Computed values

Cl-passivated Ge(111) slab, one Cl per top Ge atom, with 3.2 Cl per square nanometre adsorbed on it, simulation cell with a 1.25 nm² cross-section parallel to the surface by r2SCAN+rVV10 (remark: a rebuilt layer, which a real surface needn't reach; from a provisional projection) -> ⟨ICOHP⟩ of Cl–Ge bonds, added Cl bound to 1 Ge -6.15 eV, average covalent bond order ICOBI between Cl and Ge for newly added Cl bonded to 1 Ge 0.84